Calculated properties

Q: What does DFT (r2SCAN) give for Ag2TiI6O18 [R-3]?
A: The second-order elastic constant C$_{15}$ is 10.8 GPa.

Q: What does DFT (r2SCAN) give for LiGaGeO4 [R-3]?
A: The E above hull is 32 meV atom⁻¹, the energy of cohesion is 4.85 eV/atom and the density ρ is 4.07 g/cm³.

Q: What does DFT (r2SCAN) give for Ca$_{2}$Cu$_{2}$In [#71]?
A: The unscreened free-electron (Drude) plasma energy is 4.29 eV, the minimum unscreened ħω_p over polarizations is 3.02 eV, the position of the lowest plasmon resonance is 11.13 eV, the plasmonic figure of merit −ε′/ε″ at 633 nm is 1.4, the solar absorptance of an opaque sample is 29 % and the fraction of daylight transmitted by a 10-nm-thick film is 44 %.

Q: What does DFT (r2SCAN) give for Fe3IrPd12 [P4/mmm]?
A: The formation enthalpy is -0.07 eV/atom.